{"compound": "Si: the Si(001) surface with 3 Cl added and 2 Si removed, structure 8092a5", "method": "PBEsol", "relative energy (starting structure = 0) [eV]": 0.13}